{"formula": "tetragonal HfScN2", "sg": "No. 123", "case": "substitutional Sn on the Hf site (Sn_Hf), 1 in every 8 substituted", "xc": "r2SCAN meta-GGA", "DOS near E_F (about ±0.4 eV) [states/eV per atom]": 0.247}